First-principles data

Calculations on Hf–O bond cleavage in Hf(OH)3-OHf(OH)3 (a cluster model of HfO2) by F⁻ in aqueous solution (6 additional explicit water molecules, 1 M etchant, alternative to the lowest pathway found, incoming group binds to the metal first) with ωB97M-V/C-PCM//B3LYP-D4 (remark: this method missed its lab check; the metal has fewer neighbors than in many solids, so may react far more easily than its film; the metal may hold too few waters; ωB97M-V's barriers on metals are below measured ones; forms with a further bridge, which can be much lower, were left out) yield a Gibbs free energy barrier at 25 °C (largest rise from the reactants or any preceding minimum) of 67.3 kJ mol⁻¹.

Calculations on wurtzite AlN alloyed with Ca and Sn at 16.7% and 16.7% of the cation sites, respectively (unstressed, one Al32Ca8Sn8N48 SQS, +P to −P along the lowest unconstrained path located, 48 f.u. switched) with r2SCAN+rVV10 (remark: not checked against measurements) yield a ΔEsw (switching barrier) of 62.6 meV per formula unit.

Calculations on a shorted capacitor of polar (Pca21) Hf0.5Zr0.5O2 (111) between Rh(111) electrodes (6 cation planes thick, ordered alloy, fcc Rh strained to fit the film, abrupt single-domain model, polarization counted from cubic fluorite, with 1 O removed for each outermost cation at its top interface, at the top electrode) with PBEsol on r2SCAN+rVV10 geometries (remark: the same calculation in r2SCAN+rVV10 missed its lab check; includes any change in the interface's bonding) yield a change in electron Schottky barrier height on polarization reversal (P away from minus toward the electrode) of 0.25 eV.

Calculations on an O atom (neighbours Ga at 1.80 Å (which has 4 O), Ga at 2.03 Å (3 O), In at 2.11 Å (5 O); 3.17 Å from the defect) at an O vacancy (charge 0; the missing O was bonded to 1 In and 3 Ga; nearest metals Ga at 1.5 Å, Ga at 2.0 Å, Ga at 2.4 Å, In at 2.5 Å and Ga at 3.2 Å) in amorphous indium gallium zinc oxide with an atomic ratio of In:Ga:Zn = 1:4:1 (1 eV broadening applied, energy calibrant: measured ZnO peak) with r2SCAN with a full core hole (remark: such values missed their lab check; a learned potential made the glass) yield a photon energy at which the O K-edge absorption cross section first reaches 0.25 Mb of 531.70 eV, an O K-edge XAS intensity-weighted average energy (IWAE, 528–548 eV) of 538.49 eV, an O K-edge NEXAFS peak position (1st of 3) of 533.6 eV, an absorption peak position E_peak at the O K edge (peak 2 of 3) of 535.9 eV and an energy of the 3rd of 3 peaks in the O K-edge XAS spectrum of 544.8 eV.

Calculations on the reaction Hf(tfac)3* + F* → Hf vacancy + HfF(tfac)3(g) (tfac = trifluoroacetylacetonate) at a top Hf atom (originally bonded to 6 F; already out on the surface, 6.3 Å from its lattice site) on fluorinated monoclinic HfO2(-111), with 18.3 F per nm² (in a rebuilt form of the surface, 1.31 nm² cell) with RPBE//r2SCAN+rVV10 (remark: not checked against measurements; a state may be metastable; crowded by its periodic images; the surface has many rebuilt forms, and lower ones may exist; the surface is metastable, as it has a lower form) yield an energy required for desorption of the etch product of -0.82 eV.

With HSE06 (relaxed in HSE06), we obtain for an O vacancy holding two H in amorphous In-Ga oxide (In:Ga = 1:5) (mean over sites) (remark: a learned potential made the glass; not checked against measurements; the RPA puts such levels lower in energy) a (2+/0) CTL below the CBM of -0.04 eV and a CTL (+2/0) depth from the CBM, including any downhill hop at each charge of -0.03 eV.

With binary-encounter-Bethe (BEB) theory on G0W0 levels//ωB97X-D3(BJ), we obtain for gaseous Sn(OH)(dmamp) (name: (1-dimethylamino-2-methyl-2-propoxo)(hydroxo)tin) (remark: not checked against measurements) an electron energy at the peak of the ionisation cross section of 74 eV.

Calculations on an O atom (neighbours Ga at 1.82 Å (which has 4 O), Ga at 1.89 Å (4 O), Ga at 1.93 Å (4 O)) in amorphous Ga2O3 (defect-free, quenched sample 5, 1 eV broadening, energy scale calibrated to ZnO's measured peak) with r2SCAN with half a core hole (remark: such values missed their lab check; a learned potential made the glass) yield a photon energy at which the O K-edge absorption cross section first reaches 0.25 Mb of 533.20 eV, an O K-edge XAS intensity-weighted average energy (IWAE, 528–548 eV) of 539.35 eV, an O K-edge NEXAFS peak position (1st of 3) of 534.7 eV, an absorption peak position E_peak at the O K edge (peak 2 of 3) of 536.3 eV and an energy of the 3rd of 3 peaks in the O K-edge XAS spectrum of 538.3 eV.

With PBEsol, we obtain for diffusion of the Si vacancy along the coincidence interface of B20 CoSi(001) with N-terminated TiN(111) (domain-matched at 6:15 surface unit cells, 0° twist, TiN carrying strains of 1.5% and -2.4%) (remark: the same calculation in r2SCAN missed its lab check; an idealized interface; not relaxed in its magnetic state; the interface was relaxed in a higher electronic state) a migration barrier along [100] of 1.35 eV, a migration barrier along [010] of 1.72 eV, a lowest-direction migration energy relative to bulk of 0.31 eV and a migration barrier in the easiest direction minus the bulk's, plus the segregation energy of -0.91 eV.

With DD-PBE0 on HSE06 geometries, we obtain for the Li–Ga complex (Li_Zn–Ga_Zn) in InGaZnO4 (IGZO) in P2/m (Ga and Zn ordered in rows, charge +1, spin 1/2, about C1 symmetry, nucleus: Ga with 5 O at 1.87 to 2.15 Å, part of the defect, 4.14 Å from the atom with the most spin) an e²qQ/h for ⁶⁹Ga of 9.30 MHz and a net unpaired spin inside the atomic Voronoi polyhedron of 0.000 electrons.

Calculations on InMe3 adsorbed on fluorinated α-Al2O3(0001), with 5.1 terminal F and 5.1 bridging F per nm² (intact molecule, surface coverage 0.73 nm^-2) with RPBE-D3//r2SCAN+rVV10 (remark: not checked against measurements; partly dissociated, with a bond stretched by over 18%; at best metastable, as a reacted form is lower in r2SCAN+rVV10; a bond of the surface opens) yield an adsorbate binding energy Eb (more negative = stronger binding) of -1.12 eV.

Calculations on the step in which adsorbed CCCH2CHC(O)O and adsorbed O react to give adsorbed CCCH2CC(O)O and adsorbed OH on Ir(100) with optB88-vdW//rev-vdW-DF2 (remark: not checked against measurements) yield a ΔrE for separately adsorbed species of -0.19 eV.